DFT results

crystal  case  theory  remark  Si 2p BE (vs. EF, calibrated to one measured line) [eV]
amorphous SiO2 between Pt(111) electrodes  Si atom (bonded to 2 O at 1.62 to 1.63 Å and 2 Pt at 2.29 to 2.33 Å; 2.1 Å into the amorphous SiO2 from the electrode's outer plane) in a stack  r2SCAN ΔSCF  atoms' shifts narrowly missed their lab check; one small model of the interface; the stack has a lower, rebuilt form; the oxide's binding energies are probably too high  100.98
amorphous SiO2 between TiN(001) electrodes with 1.7 more O per nm²  Si atom (bonded to 2 O at 1.66 to 1.75 Å, 1 N at 1.90 Å and 1 Ti at 2.57 Å; 3.4 Å from the defect's centre; 2.0 Å into the amorphous SiO2 from the electrode's outer plane) at F on O's site (2.0 Å into the amorphous SiO2 from the electrode's outer plane) in a stack  PBEsol ΔSCF on r2SCAN geometries  atoms' shifts narrowly missed their lab check; one small model of the interface; the oxide's binding energies are probably too high  101.42